Calculated properties

| compound | symmetry | system | functional | remark | result |
|---|---|---|---|---|---|
| Ni ad-cluster of 6 atoms on Rh(111) | - | lowest-energy 2D structure, lying flat | PBEsol | - | shortest Ni-Ni distance within the cluster 2.42 Å; shortest distance to a surface Rh atom 2.39 Å; net Bader charge on the cluster 0.49 e; net Hirshfeld spin moment on the cluster 3.6 μB; adhesion energy against the free cluster frozen in this shape (positive if bound) 13.77 eV |
| α-cristobalite SiO<sub>2</sub>(101) terminated by 4.9 non-geminal single silanol groups per nm² | - | reaction O-Hf(NEtMe)3* + O3 → O-Hf(NEtMe)2(NMeCHMe-OOOH)* (oxidant's insertion; following O-H* + Hf(NEtMe)4 → O-Hf(NEtMe)3* + HNEtMe; the grafted Hf is bonded to one O and one OH of the surface), in-plane supercell area 1.63 nm² | rev-vdW-DF2//r2SCAN+rVV10 | not checked against measurements; a higher saddle may lie on the way; a spin crossing wasn't calculated; one determinant describes ozone poorly | transition-state energy (relative to the separated reactants) -1.11 eV; reverse barrier (from an intermediate) 1.24 eV |
| bare TiN (100) substrate | - | C atom (bonded to 2 F and C, and to Ti of the surface; one of 2 alike) of intact adsorbed hexafluorobutadiene, areal coverage of 0.86 per square nanometer | RPBE ΔSCF on r2SCAN+rVV10 geometries | not checked against measurements; partly dissociated, with a bond stretched by over 18%; at best metastable, as a reacted form is lower | core-level C 1s binding-energy shift (relative to C bonded to 2 F and C in gaseous C4F6, after adding the adsorbate-free surface's work function) -5.94 eV |
| Cu<sub>2</sub>O(100) with 5.6 bridging OH per 100 Å² (model for the native oxide on copper) | - | reaction Ru(tmm)(CO)3 → C7H5O3Ru* + H* (by C-H scission; Ru(tmm)(CO)3 = tricarbonyl(trimethylenemethane)ruthenium), in-plane cell area 1.43 nm² | optB88-vdW//r2SCAN+rVV10 | not checked against measurements | reaction energy (from the separated reactants to the adsorbed products, with the surface annealed) -0.18 eV |
| Ir | Fm-3m | non-close-packed step running along [11-2] on the (111) surface, unreconstructed, monatomic step, from vicinal (243), terrace width 8.1 Å | LDA on rescaled PBEsol geometries | the same calculation in r2SCAN+rVV10 missed its lab check | step formation energy per period 1454 meV; step formation energy per length 310.2 meV/Å |
| CHNH<sub>2</sub>* → CNH<sub>2</sub>* + H* on Si-terminated TiSi(210) (b < c < a) | - | - | RPBE//rev-vdW-DF2 | - | activation barrier from the adsorbed reactant 1.01 eV |
| gas-phase electron–SiHBr<sub>3</sub> collision process yielding the SiBr<sub>3</sub>⁺ fragment ion, a neutral H atom and 2 free electrons | - | - | r2SCAN-D4//ωB97X-D3(BJ) | not checked against measurements | thermochemical threshold energy at 0 K 11.22 eV |
| Pt(MeCp)Me3 adsorbed on bare bixbyite Y2O3(111) | - | molecular adsorption, coverage 0.52 nm⁻² | r2SCAN+rVV10 | partly dissociated, with a bond stretched by over 18% | net Bader charge on the adsorbate -0.21 e; vacuum level shift on adsorption -0.12 eV |
| romarchite (SnO) | - | substitutional P on the Sn site (PSn) | r2SCAN+rVV10 with HSE06 band edges | this method missed its lab check | highest stable charge 1 e; lowest stable charge 0.00 e |
| otherwise hydrogen-covered silicon (110) surface | - | reaction Si2H6(g) → SiH3* + SiH3* (dissociative adsorption) at two bonded surface atoms (bare Ge and bare Ge), in-plane supercell area 1.25 nm² | HSE06-D3(BJ)//r2SCAN+rVV10 | not checked against measurements | adsorption energy before reaction (negative if bound) -0.58 eV; reaction energy (from the separated reactants to the product) -2.29 eV |
| CoSi | P2<sub>1</sub>3 | freestanding [111]-oriented nanowire, 0.98 nm in diameter,, wire stoichiometry Co<sub>27</sub>Si<sub>27</sub>, 54 atoms in the 1D unit cell | RPBE on rescaled r2SCAN geometries | this method missed its lab check on elements' work functions; partly reconstructed from the ideal cut | work function 4.56 eV |
| P at the Σ7 (21-30)[0001] symmetric tilt grain boundary in hcp Ru | - | substituting for Ru 0.6 Å from the boundary plane, one solute atom per 0.61 nm² | r2SCAN | this method missed its lab check | segregation energy from a substitutional site in bulk Ru (negative if bound) -2.17 eV |